First-principles data

- As2GaIn2Sb in No. 156: PBEsol mean atomic volume 28.4 A^3/atom
- tungsten aluminum boride MAB phase: PBE mean atomic volume 11.7 A^3/atom
- Al2Co4TaTi in No. 123, SL with (m, n) = (1, 1): PET-OMat-S (machine-learned potential) formation enthalpy -0.46 eV per atom
- C2HfN2Zr3 in No. 25, SL with (m, n) = (2, 2): PBEsol formation enthalpy -1.50 eV per atom